Computed values

[r²SCAN] KNa2LiRh2O6 (No. 12): ΔE to next VB (same spin) = 0.25 eV
[r²SCAN] NaCeOsH6 (No. 216): magnetic moment = 0.11 μ_B/atom